Computed values

crystal	system	functional	remark	base-10 logarithm of the uptake rate on W(110) relative to Si₃N₄ at 150 °C	base-10 logarithm of the uptake rate on W(110) relative to Si₃N₄ at 250 °C	base-10 logarithm of the uptake rate on W(110) relative to Si₃N₄ at 350 °C
bare W(110) vs. amorphous Si₃N₄ (4.3 nm⁻² NH₂, 4.3 nm⁻² NH)	initial uptake of tetrakis(dimethylamido)hafnium after the inhibitor chlorotrimethylsilane (100 Pa; a layer with a one-molecule gap in each cell wherever it stays), precursor at 10 Pa	transition-state theory on rev-vdW-DF2//r2SCAN+rVV10 (no better than guessing on published processes)	this method missed its lab check on sticking probabilities; first steps on ideal surfaces, not a film's selectivity; one patch of a glass that a learned potential made; the slab has a lower form; this approach missed its lab check on selectivity; uptake on W(110) may be too high	3.5	4.9	5.8